First-principles data

Q: What does ωB97X-D3(BJ) give for the transition state of the gas-phase protolysis WOCl4 + CH3OH → WO(CH3O)Cl3 + HCl (singlet path)?
A: The length of the breaking W–Cl bond is 2.75 angstrom, the MBO of the breaking W–Cl bond is 0.43, the length of the breaking H–O bond is 1.27 angstrom, the MBO of the breaking H–O bond is 0.34, the d(W–O) of the forming bond is 2.00 angstrom and the Mayer bond order of the forming W-O bond is 0.75.

Q: What does transition-state theory on optB88-vdW//r²SCAN+rVV10 give for the reaction O-[C8H11O2Si]* + HfCl4 → O-HfCl3* + [C8H11O2Si]Cl at a full inhibitor layer of trimethoxy(phenyl)silane (bound by SiPh(OMe)3 + H* → SiC8H11O2* + CH4O; 2.1 per nm²) on amorphous SiO2 with 4.1 OH/nm² (in-plane cell area 1.45 nm², pressure of the gas 10 Pa) (remark: not checked against measurements; one patch of a glass that a learned potential made; the slab has a lower form; with estimated vibrations)?
A: The common logarithm of the net per-site reaction rate in s⁻¹ at 150 °C, competition from other reactions ignored is -17.0, the common logarithm of the net per-site reaction rate in s⁻¹ at 250 °C, competition from other reactions ignored is -12.6 and the common logarithm of the net per-site reaction rate in s⁻¹ at 350 °C, competition from other reactions ignored is -10.8.

Q: What does a collision-limit estimate on r²SCAN-D4//PBE0-D3(BJ) give for the gas-phase reaction GeH2(NMe3) → GeH2 + NMe3 (remark: not checked against measurements)?
A: The upper-bound log10 k(p→∞) at 200 °C, with k in s⁻¹ is 3.7, the upper-bound log10 k(p→∞) at 300 °C, with k in s⁻¹ is 6.0 and the upper-bound log10 k(p→∞) at 400 °C, with k in s⁻¹ is 7.7.

Q: What does HSE06 give for interstitial H near the interface of Al2O3 on As-terminated In0.5Ga0.5As(001) (9.2 Å into the In0.5Ga0.5As from interface 1, the upper As-terminated (001) face of In0.5Ga0.5As against Al2O3, bonded to 1 As + 1 In at charge +1, bonded to 1 Ga at charge -1) (remark: one site in one model)?
A: The total spin moment in charge state 0 is 1 Bohr magnetons, the d(H–As), shortest bond of the H atom, q = 0 is 1.7 angstrom, the atomic charge of H in the intrinsic atomic orbital basis, charge state 0 is -0.07 e and the Hirshfeld spin on the main spin-bearing atom, As, q = 0 is 0.30 Bohr magnetons.

Q: What does ωB97M-V//ωB97X-D3(BJ) give for the gas-phase dissociative ionization e⁻ + RuO3F → RuO3 + F⁺ + 2 e⁻ (remark: not checked against measurements)?
A: The thermochemical reaction threshold ΔE(0 K) is 20.28 eV.

Task: estimate the transition-state theory with Eckart tunneling on PW6B95-D3(BJ)//ωB97X-D3(BJ) result for the gas-phase ligand exchange Co(acac)2 + BH3 → CoH(acac) + BH2OC(CH3)(CHC(CH3)(O)) (acac: acetylacetonate) (remark: not checked against measurements).
Answer: log10 of the high-pressure-limit rate constant (cm³ molecule⁻¹ s⁻¹) at 100 °C -15.8, log10 of the high-pressure-limit rate constant (cm³ molecule⁻¹ s⁻¹) at 200 °C -15.3, log10 of the high-pressure-limit rate constant (cm³ molecule⁻¹ s⁻¹) at 300 °C -15.0 and log10 of the high-pressure-limit rate constant (cm³ molecule⁻¹ s⁻¹) at 400 °C -14.7

Q: What does HISS give for one N atom replacing one O atom in amorphous In-Ga-Zn oxide (In:Ga:Zn atomic ratio 5:1:3) (4-fold O site, pre-defect distances 1.91/1.98 Å to Zn and 2.16/2.23 Å to In) (remark: a learned potential made the glass; not checked against measurements, and a related check on crystals missed; one site in one model)?
A: The (-/+) level's depth below the conduction band minimum is 1.25 eV and the (-/+) level relative to the valence band maximum is 1.71 eV.

Q: What does ωB97M(2)//PBE0-D3(BJ) give for the gas-phase reaction WHCl3 → WCl2 + HCl (remark: not checked against measurements; the products need a change of spin)?
A: The ΔH‡ (298 K), one step is 301.2 kJ mol⁻¹.

Task: estimate the HSE06 + Boltzmann transport with a constant mean free path result for YPtSn [Pnma, No. 62] (structure optimized with r2SCAN, axes chosen so that c > a > b) (remark: the same calculation in r2SCAN missed its lab check; so anisotropic that a polycrystal's value can lie far from the mean).
Answer: nH(295 K) from the magnitude of the mean Hall coefficient 2.63 ×10²² cm⁻³ and Hall mobility per nanometre of carrier mean free path (T = 295 K) 1.26 cm² V⁻¹ s⁻¹

Q: What does r2SCAN give for In solute atom at the Σ9 (221) symmetric tilt grain boundary about the [1-10] axis in body-centred cubic Mo (most open Mo substitutional site, solute coverage 1/0.89 nm⁻²) (remark: this method missed its lab check)?
A: The energy change on moving the solute from a substitutional site in bulk Mo to the segregation site is -1.26 eV.

Task: estimate the LAK on r²SCAN geometries result for SiGe (F-43m) at 6.25% Al occupancy of the Si site (1.5×10²¹ Al atoms per cm³) (ordered alloy supercell, periodic charge-neutral doping, pristine r2SCAN lattice constants, SOC not included) (remark: not checked against measurements).
Answer: number of valence-band holes per acceptor 1

Task: estimate the LAK on r²SCAN geometries result for an O atom (bonded to 3 Ga at 1.91 to 1.96 Å) in Ga2O3 in the amorphous phase (undefected host, quenched structure no. 4) (remark: such values missed their lab check; a learned potential made the glass).
Answer: NQCC C_Q for ¹⁷O 4.64 MHz

Q: What does LAK + Boltzmann transport with a constant mean free path give for LaNiSi [I4_1md, No. 109] (crystal structure from r2SCAN) (remark: the same calculation in r2SCAN missed its lab check; a component's sign depends on the scattering that is assumed)?
A: The weak-field ordinary Hall coefficient at 295 K with the magnetic field along the a axis is 3.11 ×10⁻¹⁰ m³/C, the low-field ordinary Hall coefficient RH at 295 K for B ∥ c is -0.550 ×10⁻¹⁰ m³/C and the directionally averaged low-field Hall coefficient R0 at T = 295 K is 1.89 ×10⁻¹⁰ m³/C.

Q: What does PBEsol + defect scattering theory give for O at an interstitial site in Ni5Al3 [Cmmm, No. 65] (in the setting with a < b) (remark: not checked against measurements)?
A: The average residual resistivity per at.% over crystal directions, dilute limit is 21.7 μΩ cm per at.%.

Q: What does transition-state theory on r²SCAN+rVV10 give for the reaction N-H* + Ru(tmm)(CO)3 → N-Ru(CO)3(tmm·H)* (Ru(tmm)(CO)3 = tricarbonyl(trimethylenemethane)ruthenium) at a full inhibitor layer of acetylacetone (enol) (bound by Hacac + NH2* → C5H7O2* + NH3; 3.4 per nm²) on amorphous Si3N4 with 4.3 NH2 and 4.3 NH per nm² (1.16 nm² cell, gas at 10 Pa) (remark: not checked against measurements; from a constrained structure, not a true saddle; its edge-sharing tetrahedra may be unusually reactive; one patch of a glass that a learned potential made; the slab has a lower form; with estimated vibrations)?
A: The log10 of the pre-exponential factor for the reaction from the adsorbed state in s⁻¹ at 250 °C is 13.2 and the base-10 logarithm of the unimolecular rate constant from the adsorbed state in s⁻¹ at 250 °C is -24.5.

Task: estimate the r²SCAN ΔSCF result for a metal with a share of the trapped electrons at interstitial H (charge -1; with two electrons trapped on metals) in amorphous indium zinc oxide with an atomic In:Zn ratio of 5:1 (remark: not checked against measurements; a learned potential made the glass; most sites may ionize in a larger cell; most sites include a lasting rearrangement of the glass; most sites are probably less stable than at charge +1).
Answer: 1σ scatter in ΔEB(In 3d) over 13 sites where the atom is In 0.20 eV

Task: estimate the HSE06 on r²SCAN geometries result for lead replacing silicon at the Shockley partial of 30° character in Si [Fd-3m, No. 227] (Burgers vector 1/6⟨112⟩, line along ⟨110⟩, glide plane (111), core structure: glide set, with its core atoms paired along the line, one defect per 15.4 Å of line) (remark: not checked against measurements).
Answer: ground-state charge of the core-segregated defect with EF at the middle of the band gap 0.00 e and most stable charge state in the bulk with the Fermi level at mid-gap 0.00 e

Q: What does r2SCAN give for HfO2:Eu (6.25 cat%) in the monoclinic P21/c phase with compensating V_O on 1.56% of sites (fully relaxed, single Hf30Eu2O63 SQS) (remark: not checked against measurements)?
A: The shortest edge length of the pseudo-cubic unit cell is 5.157 angstrom, the median of the three pseudocubic lattice parameters is 5.195 angstrom and the longest pseudocubic lattice parameter is 5.329 angstrom.

Q: What does harmonic transition-state theory on RPBE//rev-vdW-DF2 give for the dissociation of adsorbed Ti(NH2)F2 into adsorbed Ti(NH2)F and F on the N/Ti-terminated TiN(100) surface?
A: The log10 k_fwd (s⁻¹) at 200 °C is -2.2, the log10 k_fwd (s⁻¹) at 300 °C is 0.4, the log10 k_fwd (s⁻¹) at 400 °C is 2.2 and the log10 of the backward rate constant in site⁻¹ s⁻¹ at 300 °C and unit coverages is 4.9.

Q: What does harmonic transition-state theory on optB88-vdW//rev-vdW-DF2 give for cyclo[CH(CH3)CH2CH2CH2CH2]* → cyclo[C(CH3)CH2CH2CH2CH2]* + H* on Pt(111) (remark: the same calculation in rev-vdW-DF2 missed its lab check on barriers)?
A: The log10 k_fwd (s⁻¹) at 200 °C is 3.9, the log10 k_fwd (s⁻¹) at 300 °C is 5.4, the log10 k_fwd (s⁻¹) at 400 °C is 6.5, the log10 of the backward rate constant in site⁻¹ s⁻¹ at 300 °C and unit coverages is 5.8 and the log10 γ at 300 °C, γ = reaction probability per gas-surface collision is -3.4.

Task: estimate the scalar-relativistic r²SCAN result for the oxygen–neon neutral-atom pair in isolation (lowest-energy electronic solution found).
Answer: ΔE from the lowest to the next-lowest electronic configuration found at R = 2.6 Å 0.05 eV

Task: estimate the r²SCAN-D4//ωB97X-D3(BJ) result for the gas-phase dissociative ionization e⁻ + PMe2(OSiMe3) → PMe2⁺ + OSiMe3 + 2 e⁻ (remark: not checked against measurements).
Answer: thermochemical reaction threshold ΔE(0 K) 12.04 eV

Task: estimate the r²SCAN+rVV10 result for a supported Ni_4 cluster on Ru(0001) with a quarter-monolayer (2×2) adlayer of hcp-site O (lowest-energy structure found, unreacted with the surface) (remark: this method missed its lab check; rests on an intact structure that is metastable against reacting with the surface; the program warned about an electronic state; the slab's magnetism may be an artefact).
Answer: energy per atom to break the cluster up completely into isolated adatoms on the surface 0.63 eV, energy to remove one atom from the cluster as an isolated adatom 0.79 eV, ΔE per atom relative to bulk metal 0.76 eV, mean adsorption energy per atom relative to free atoms (positive = exothermic) 4.09 eV and ΔE of fission into supported clusters of size 2 and 2 1.39 eV

Task: estimate the rev-vdW-DF2//r²SCAN+rVV10 result for the etch step *GaCl + *N + HF(g) + HF(g) → *GaCl-F + *N-H + HF(g) (HF splitting its H-F bond over GaCl and N, with a second HF as the proton's relay) on GaN(0001), with three Cl for every four top Ga atoms (at a site where one N atom starts bonded to Ga at 1.93, Ga at 1.94, Ga at 1.95, Ga at 1.98 Å, 1.05 nm² cell) (remark: not checked against measurements; other bonds change too; the polar slab has an unscreened field; the product isn't quite the equation's).
Answer: overall reaction energy, separated reactants to separated products 0.79 eV and reaction energy before product desorption, relative to the separated reactants 0.71 eV

Q: What does ωB97X-D3(BJ) give for gaseous HfCp2Me (name: bis(cyclopentadienyl)(methyl)hafnium)?
A: The shortest central atom–ligand distance d(Hf–C) is 2.267 angstrom, the longest centre–ligand distance r_max(Hf–C) is 2.516 angstrom, the θ(C-Hf-Cp) is 111 degrees and the cyclopentadienyl–hafnium–cyclopentadienyl angle is 138 degrees.

Task: estimate the r²SCAN ΔSCF result for H at an interstitial site neighboring P incorporated on the Si sublattice in sinoite (Si2N2O) (charge -2, atom: P with 2 N at 1.78 to 1.82 Å and 1 Si at 2.28 Å, part of the defect) (remark: such values missed their lab check, which had only other elements).
Answer: P 2p BE shift referenced to the phosphorus-on-silicon defect with charge +1 -7.31 eV, P 2p initial-state CLS vs. P_Si (q = +1) -6.92 eV and core-hole screening contribution to the P 2p binding-energy shift with respect to substitutional P_Si with charge +1 -0.39 eV

Task: estimate the HISS result for a Ga vacancy near the interface of Al2O3 on GaN(0001) (depth 0.8 Å in GaN, interface 1 = Ga-polar (0001) GaN meeting Al2O3, 3 N + 1 O nearest neighbours) (remark: one site in one model; a metastable level in HSE06; includes a wider rearrangement of the stack; not converged with the cell's size; the same calculation in HSE06 missed its lab check).
Answer: (-1/-2) charge transition level above the VBM of GaN 2.15 eV

Task: estimate the a mean-field microkinetic model on RPBE//rev-vdW-DF2 (worse than guessing on published processes) result for thermal ALD of Ni2Si on Ni-terminated δ-Ni2Si(100) (axes b < a < c) from Ni(Me-amd)2, then SiHCl3, then H2 (doses: 10 Pa for 2 s then 100 Pa for 10 s then 100 Pa for 10 s, with 5 s purges, Me-amd: N,N'-dimethylacetamidinate) (remark: this model missed its lab check; growth from the precursor alone may be false; the precursor already loosens a ligand as it lands; the model has no sink for the precursor's carbon, so any that stays limits growth; unlimited, CVD-like growth from an endless supply of gas, off the film's composition, with solid C favoured).
Answer: net Ni deposition per ALD cycle at 100 °C 1900 atoms/nm² and net Si deposition per ALD cycle at 100 °C 0.17 atoms/nm²

Q: What does r²SCAN+rVV10 give for single-atom Ti on a free-standing graphene monolayer with a 4-atom vacancy (central C + 3 first neighbours) (as adsorbed) (remark: the spin state depends on the k-mesh)?
A: The Hirshfeld atomic spin moment, Ti is 0.84 Bohr magnetons and the N↑ − N↓ is 1 Bohr magnetons.

Task: estimate the RPBE at r²SCAN's lattice result for H at an interstitial site neighboring a Mg monovacancy in MgO (charge -1, C4v symmetry, local vibrational mode: the 2nd highest of 2, a bend or wag of H across its bond to O, 2-fold degenerate).
Answer: vibrational frequency in the harmonic approximation 817 cm-1

Q: What does transition-state theory on rev-vdW-DF2 on r²SCAN+rVV10 geometries give for one Ne atom in HfSiO4 glass (remark: not checked against measurements; a learned potential made the glass; uncertain by an order of magnitude or more; a real film may be far more permeable; in some cells the top is approximate, as no saddle converged)?
A: The lg P at 25 °C (permeability P in mol/(m·s·Pa), dilute permeant, median over 5 cells) is -30.3, the lg P at 200 °C (permeability P in mol/(m·s·Pa), dilute permeant, median over 5 cells) is -24.2, the lg P at 400 °C (permeability P in mol/(m·s·Pa), dilute permeant, median over 5 cells) is -21.2 and the lg P at 900 °C (permeability P in mol/(m·s·Pa), dilute permeant, median over 5 cells) is -18.0.

Q: What does LDA give for zinc blende GaN doped with 4.17% Gd on the cation sites (fully relaxed, single Ga46Gd2N48 SQS) (remark: not checked against measurements)?
A: The energy relative to the wurtzite phase is 16.6 meV per formula unit.